According to HSE06 on r2SCAN geometries, an O atom (bonded to 4 In; 2.58 Å from the defect) at an O vacancy (charge 0; the missing O was bonded to 3 In and 1 Zn; nearest metals Zn at 1.9 Å, In at 2.1 Å, In at 2.2 Å, In at 2.7 Å and Zn at 3.3 Å) in a-In-Zn-O (cation ratio In:Zn = 1:1) (remark: such values missed their lab check; a learned potential made the glass; the structure isn't a minimum in HSE06; it may ionize in a larger cell) has a ¹⁷O C_Q of 3.34 MHz.
At the GGA-PBEsol level, interstitial H at the coincidence interface of B20 CoSi(001) with bcc Ta(110) (A = 1.15 nm² per solute, coincidence lattice of 6:15 surface meshes, azimuthal rotation 1°, Ta strained by 2.7% and -3.2%) (remark: the same calculation in r2SCAN missed its lab check; an idealized interface, with no sites tried inside the Ta; the interface was relaxed in a higher electronic state; the conductor would break within itself first) shows a change in ideal work of separation per segregant atom, Rice-Wang thermodynamic model, segregant on the Ta fracture surface (negative if embrittling) of -0.51 eV.
According to HSE06 on r2SCAN geometries, an O atom (bonded to 1 In and 2 Ga; 1.60 Å from the defect) at interstitial H (charge -1; as a hydroxyl; nearest metals Ga at 2.3 Å, In at 2.5 Å, Ga at 2.6 Å, In at 2.8 Å and Ga at 2.9 Å) in amorphous oxide with a metal composition of In:Ga:Zn = 1:2:1 (remark: such values missed their lab check; a learned potential made the glass; it may ionize in a larger cell; metals trap two of the electrons, and in HSE06 such forms are almost never as stable as charge +1; includes a lasting rearrangement of the glass) has a ¹⁷O C_Q of 4.76 MHz.
At the a collision-limit estimate on CCSD(T)//PBE0-D3(BJ) level, the gas-phase reaction CrO2Cl2 → CrO2Cl + Cl (remark: not checked against measurements; the program warned about an electronic state; a large T1 diagnostic) shows an upper bound on log10(k∞/s⁻¹) at 200 °C of -14.6, an upper bound on log10(k∞/s⁻¹) at 300 °C of -9.0 and an upper bound on log10(k∞/s⁻¹) at 400 °C of -5.1.
According to B2GP-PLYP-D3(BJ)//ωB97X-D3(BJ), the gas-phase dissociative electron attachment e⁻ + Mo(NtBu)(NMe2)2 → Mo(NtBu)(NMe2)⁻ + NMe2 (remark: not checked against measurements; a ground state's spin is unsure; spin-contaminated) has a 0 K thermochemical threshold energy of 2.69 eV.
At the ωB97M-V//ωB97X-D3(BJ) level, the gas-phase ligand exchange Rh(acac)3 + BH3 → RhH(acac)2 + BH2OC(CH3)(CHC(CH3)(O)) (acac: acetylacetonate) (remark: not checked against measurements) shows a ΔHTS (298 K, singlet, step 2 of 2, vs. separated reactants) of -32.9 kJ/mol.
At the ωB97M-V//ωB97X-D3(BJ) level, gaseous FeH2(CO)2 (name: dicarbonyldihydridoiron) (remark: not checked against measurements; unsure, as CCSD(T) disagrees; spin-contaminated) shows an AEA of 1.43 eV.
According to rev-vdW-DF2, Si-terminated IrSi(011) slab (axes b < a < c) carrying adsorbed CH₂C (remark: this method missed its lab check) has a ΔEf [CH₄(g)/H₂(g) reference] of 2.48 eV.
According to optB88-vdW//rev-vdW-DF2, the reaction Al(acac)(CH3)* → Al(CH3)* + acac* on Ru(0001) (acac: acetylacetonate) (remark: the same calculation in rev-vdW-DF2 missed its lab check) has a forward activation barrier from the adsorbed reactant of 1.29 eV.
According to r2SCAN ΔSCF, a Ga atom (neighbours O at 1.83, 1.85, 1.88 and 1.93 Å; nearest metal In at 2.96 Å) in amorphous oxide with a metal composition of In:Ga:Zn = 3:1:1 (sample 1, generated by quenching, no defect introduced) (remark: not checked against measurements; a learned potential made the glass) has a Ga 2p binding energy relative to the average for gallium in the defect-free film of -0.10 eV.
At the transition-state theory on r2SCAN+rVV10 (no better than guessing on published processes) level, the initial uptake of tetraisopropoxohafnium with no inhibitor on wurtzite CoO(0001) with 5.7 bridging OH per nm² (a model of cobalt's native oxide) versus amorphous SiO2 with 4.1 OH per nm² (precursor supplied at 10 Pa) (remark: this method missed its lab check on sticking probabilities; first steps on ideal surfaces, not a film's selectivity; one patch of a glass that a learned potential made; the slab has a lower form; this approach missed its lab check on selectivity; uptake on oxidised Co may be too high) shows a log10 of the uptake rate ratio, surface-oxidized Co versus SiO₂, 150 °C of 0.0, a log10 of the uptake rate ratio, surface-oxidized Co versus SiO₂, 250 °C of 0.0 and a log10 of the uptake rate ratio, surface-oxidized Co versus SiO₂, 350 °C of 0.0.
At the r2SCAN + a Boltzmann size-effect model level, Li1 Ni2 Si1 in Fm3̄m, cubic (single-crystalline, (111) top surface, I ∥ [101̄], specularity parameter p = 0 at all surfaces) (remark: not checked against measurements; its bulk resistivity comes from a calculation that missed its lab check) shows a 295 K resistivity of a 5 nm-thick film of 13.2 μΩ-cm, a 295 K resistivity of a 10 nm-thick film of 9.89 μΩ-cm and a 295 K resistivity of a 20 nm-thick film of 8.08 μΩ-cm.